First-principles data

Calculations on Ag3 Ti2 [#139] (at 15 gigapascals) with HSE yield a theoretical band gap of 0.00 eV. Calculations on Cu1 N2 P1 [#122] (biaxially strained by +0.8% in the (100) plane) with vdW-DF-cx yield a theoretical band gap of 1.74 eV. With HSE06+D3(BJ), we obtain for N1 Ta1 Te1 [#129] (using the UNTe cell parameters) a theoretical band gap of 0.00 eV. Calculations on Al4 As4 P1 Sb1 [#44] with GGA-PBEsol yield a theoretical band gap of 0.00 eV. Calculations on C10H8BrN3O2 [#11] (biaxially strained by +2% in the (001) plane) with GW (G0W0 from r²SCAN) yield a theoretical band gap of 5.03 eV. With LMBJ, we obtain for C6H4F8N2O6 [#2] a theoretical band gap of 6.43 eV. Calculations on rutile MgF2 [P42/mnm] (+1% biaxial strain in the (110) plane) with DD-r²SCANH yield a theoretical band gap of 13.53 eV. Experimentally, unstrained MgF2 (P42/mnm) has a band gap of 12.2 eV. With PBEsol+SOC, we obtain for SiSn [P63mc] a theoretical band gap of 0.19 eV.